1. Mo(110) bonded to tetragonal zirconia-structured HfO2(001): r²SCAN+rVV10 interfacial distance 1.68 angstrom